Simulation summary

formula	space group	functional	effective hole mass 11° away from the [1−11] direction [m_e]
Mn2TiV3(PO4)6	P1	r2SCAN+U	25